Calculated properties

gas-phase reaction Li(triaz) → Li + triaz, triaz: 1,3-diisopropyltriazenido
functional: ωB97M-V//PBE0-D3(BJ)
remark: not checked against measurements; unsure, as CCSD(T) disagrees
BDE_298: 373.7 kJ mol⁻¹
ΔG_rxn at 298 K and 1 bar: 334 kJ mol⁻¹
ΔG_rxn at 500 K and 1 bar: 307 kJ mol⁻¹
ΔG_rxn at 700 K and 1 bar: 280 kJ mol⁻¹

the gas-phase dissociation TaH2F2 → TaHF2 + H
functional: CCSD(T)//ωB97X-D3(BJ)
remark: not checked against measurements; a ground state's spin is unsure
bond dissociation energy (BDE) at 0 K: 3.04 eV

gaseous ScF⁺, doublet, cation of: scandium monofluoride
functional: ωB97X-D3(BJ)
Sc Hirshfeld charge: 1.27 e
F Hirshfeld charge: -0.27 e
Hirshfeld atomic spin population of scandium: 1.00
Hirshfeld atomic spin population of fluorine: 0.00

H transfer from CH3CH2OH* to Me-amd* to form HMe-amd* and CH3CH2O* on Cu(111), HMe-amd: N,N'-dimethylacetamidine, Me-amd: N,N'-dimethylacetamidinate
functional: harmonic transition-state theory on r²SCAN+rVV10//rev-vdW-DF2
remark: the same calculation in rev-vdW-DF2 missed its lab check on barriers
log10(kf/s⁻¹) at 200 °C, per site at unit coverages: 12.6
log10(kf/s⁻¹) at 300 °C, per site at unit coverages: 12.3
log10(kf/s⁻¹) at 400 °C, per site at unit coverages: 12.1
log10 kb (s⁻¹ per site, unit coverages) at 300 °C: 11.7

gas-phase reaction e + PI2 → PI + I⁺ + 2e
functional: PBE0-D3(BJ)//ωB97X-D3(BJ)
remark: not checked against measurements
thermodynamic threshold (T = 0 K): 12.48 eV

*Al(CH3O)I → *Al(CH3O) + *I on Al3Ta(110) (Al-terminated)
functional: harmonic transition-state theory on RPBE//rev-vdW-DF2
remark: the surface itself rearranges
decadic logarithm of the forward rate coefficient in s⁻¹ at 200 °C: 3.2
decadic logarithm of the forward rate coefficient in s⁻¹ at 300 °C: 4.8
decadic logarithm of the forward rate coefficient in s⁻¹ at 400 °C: 5.9

aqueous-phase Si–C scission by HF in the Si(OH)2F-CH2SiH3 cluster model of SiC or SiCO, with 3 extra water molecules treated explicitly, 1 mol L⁻¹ etchant, direct pathway involving no adduct
functional: r²SCAN-D4/SMD//B3LYP-D4
remark: this method missed its lab check
Gibbs free energy of activation ΔG‡ at 25 °C for the greatest climb from the reactants or any previously reached minimum: 138.7 kJ mol⁻¹
per-bond log10 TST rate (rate in s⁻¹) for 1 M etchant at T = 25 °C: -11.5

interstitial N at the Σ5 (310)[001] symmetric tilt grain boundary in RhAl with the CsCl structure, one solute per 0.84 nm² of boundary area
functional: GGA-PBEsol
remark: not checked against measurements
ground-state-site segregation energy from an interstitial site in bulk RhAl (negative if energetically favourable): -2.61 eV

dimerized Si(100) slab (2×1 reconstruction, one terminal H per dimer atom), band of the Si-C stretch of CH2 bonded to C and Si (mixed with the skeletal bend at Si bonded to C, two Cl and Si; one mode per cell) at the reacting site after the step Si-H* + Si(nPr)Cl3 → Si-Si(nPr)Cl2* + HCl, supercell cross-section 1.2 nm²
functional: GGA-PBEsol
remark: not checked against measurements; the product may have lower forms; rough, from few k-points
IR intensity per cell summed over both in-plane directions: 62 km/mol

amorphous InGaZnO_x (In/Ga/Zn molar ratio 1/1/2), O atom (bonded to 2 In and 1 Ga; 3.99 Å from the defect) at an O vacancy holding one H (charge -1; as H on metal; the missing O was bonded to 1 In and 2 Zn; nearest metals Zn at 1.6 Å, Zn at 1.9 Å, In at 2.0 Å, Zn at 3.0 Å and Zn at 3.1 Å)
functional: r²SCAN
remark: not checked against measurements; a learned potential made the glass; it may ionize in a larger cell; metals trap two of the electrons, and in HSE06 such forms are almost never as stable as charge +1; without the cell's charged background, about 0.2 eV higher per unit of positive charge; with the core hole its sign may differ
initial-state O 1s core-level shift (CLS) from the mean O binding energy in the defect-free film: -0.35 eV
initial-state oxygen 1s core-electron binding energy minus that of the same atom without the defect: -0.23 eV

surface reaction CH3C(C)CC(CH)CH2(ads) + O(ads) → CH2C(C)CC(CH)CH2(ads) + OH(ads) on Ru(10-15)
functional: r²SCAN+rVV10//rev-vdW-DF2
remark: not checked against measurements
ΔE_rxn (species adsorbed separately): -0.06 eV

amorphous InGaZnO_x (In/Ga/Zn molar ratio 1/3/6), O atom (bonded to 1 Ga and 3 Zn; 2.97 Å from the defect) at an O vacancy holding one H (charge +1; as H on metal; the missing O was bonded to 1 Ga and 3 Zn; nearest metals Zn at 1.8 Å, Zn at 1.9 Å, Zn at 2.3 Å, Ga at 2.8 Å and Zn at 3.3 Å)
functional: r²SCAN
remark: such values missed their lab check; a learned potential made the glass
¹⁷O quadrupolar coupling constant C_Q: 3.24 MHz
EFG asymmetry parameter η: 0.73

H⁻ production by DEA to gas-phase CHFBr2 with CFBr2 as the neutral fragment
functional: PBE0-D3(BJ)//ωB97X-D3(BJ)
remark: not checked against measurements
thermodynamic threshold (T = 0 K): 3.34 eV

amorphous InGaZnO_x (In/Ga/Zn molar ratio 4/1/1), Ga atom (bonded to 5 O at 1.85 to 2.13 Å), pristine, quenched model 4
functional: HSE06 on r²SCAN geometries
remark: such values missed their lab check; a learned potential made the glass; the sign means little, as η is near 1
⁷¹Ga quadrupolar coupling constant C_Q: 14.0 MHz

the reaction SiN(CH3)2* + H* → HN(CH3)2* + Si* on Si-terminated NiSi2(111)
functional: optB88-vdW//rev-vdW-DF2
remark: not checked against measurements
ΔE_rxn (species adsorbed separately): 0.04 eV

monoclinic HfO2 (P21/c), Zr on Hf's site, in its lowest form at each charge
functional: HSE
remark: the supercell may bias an open shell's anisotropy; not checked against measurements
lowest principal elastic dipole moment at charge -1 and EF = Ev (positive sign: defect expands the lattice): 0.9 eV
median eigenvalue of Pij for q = -1 and EF = Ev (positive = lattice expansion): 0.9 eV
largest principal value of the elastic dipole tensor in charge state -1 with the Fermi level at the VBM (positive for lattice expansion): 8.5 eV